DD-PBE0 gives N on O's site in amorphous InGaZnO4 (at an O site originally bonded to Ga at 1.84 Å, Ga at 1.88 Å, Zn at 2.03 Å, Fermi level at the conduction band minimum, against ½N2 and ½O2) (remark: a learned potential made the glass; not checked against measurements, and a related check on crystals missed; one site in one model) an energy of formation for charge state +1 of 6.13 eV and an energy of formation for charge state -1 of 3.52 eV.
RPBE//rev-vdW-DF2 gives SiHCl/Rh(211) (remark: the same calculation in rev-vdW-DF2 missed its lab check; some starts fell apart, so it may be short-lived) a formation energy relative to SiH4(g), HCl(g) and H2(g) of -2.16 eV.
DD-PBE0 gives N_O in amorphous In-Ga-Zn-O (In:Ga:Zn = 3:1:1) (O site with d(O–Ga) = 1.86 Å, d(O–Zn) = 2.06 Å and d(O–In) = 2.34, 2.48 Å in the defect-free cell, εF at CBM, μ = ½E(N2) and ½E(O2)) (remark: a learned potential made the glass; not checked against measurements, and a related check on crystals missed; one site in one model) an energy of formation for charge state +1 of 5.04 eV and an energy of formation for charge state -1 of 3.76 eV.
RPBE//rev-vdW-DF2 predicts that HCOO/Ru(0001) (remark: the same calculation in rev-vdW-DF2 missed its lab check) has a formation energy relative to H2O(g), CH4(g) and H2(g) of 1.57 eV.
RPBE//rev-vdW-DF2 predicts that H(ads) on Mo(110) predosed with Si to 14.3 atoms per nm² (surface cell area 1.75 nm²) (remark: the same calculation in rev-vdW-DF2 missed its lab check on clean surfaces; the surface itself rearranges) has a formation energy relative to H2(g) of -0.33 eV.
HSE06 predicts that the N-for-O substitution in amorphous In-Ga oxide with 1 In to every 2 Ga (O site whose first shell was Ga (1.90, 1.90, 1.97 Å) and In (2.54 Å), electron chemical potential at the CBM, atomic chemical potentials set by ½N2 and ½O2) (remark: a learned potential made the glass; not checked against measurements, and a related check on crystals missed; a single hole may be bound too weakly; one site in one model) has an energy of formation for charge state 0 of 4.82 eV.
RPBE//rev-vdW-DF2 predicts that NH* on the Mo/N-terminated β-Mo2N(001) surface (remark: the same calculation in rev-vdW-DF2 missed its lab check) has an energy of formation from NH3(g) and H2(g) of -0.29 eV.
HSE06 gives interstitial F in amorphous Ga-Zn-O with an Ga/Zn atomic ratio of 5/1 (site occupied as fluoride at defect charge -1, F bound 1.95 Å from Ga and 2.02 Å from Zn, electron chemical potential at the CBM, ½F2 reference state) (remark: a learned potential made the glass; not checked against measurements; one site in one model) an energy of formation for charge state -1 of -3.87 eV.
HSE06 predicts that interstitial O in amorphous Ga-Zn oxide (Ga:Zn = 1:5) (at a site where it rests at charge 0 as a peroxide ion, with O bonded to Zn at 2.03 Å, Zn at 2.04 Å, and O bonded to Zn at 1.90 Å, Zn at 2.16 Å, Fermi level at the conduction band minimum, against ½O2) (remark: a learned potential made the glass; not checked against measurements, and a related check on crystals missed; a single hole may be bound too weakly; one site in one model) has an energy of formation for charge state -1 of -0.38 eV.
rev-vdW-DF2 gives Ti(N(CH3)2)2Cp adsorbed on N/Ti-terminated TiN(100) (remark: this method missed its lab check) an E_f (vs. Ti(s), CH4(g), NH3(g), H2(g)) of 5.62 eV.
RPBE//rev-vdW-DF2 gives Pt(MeCp)(CH2)(CH3)2 adsorbed on Pt(111) (remark: the same calculation in rev-vdW-DF2 missed its lab check) a formation energy E_f with respect to solid platinum and gaseous CH4 and H2 of 10.81 eV.
HISS gives Cl_O in amorphous In-Ga-Zn-O (In:Ga:Zn = 1:1:4) (site mean, EF set to the CBM, μ values = ½E(Cl2) and ½E(O2)) (remark: a learned potential made the glass; not checked against measurements) an energy of formation for charge state +1 of 1.87 eV.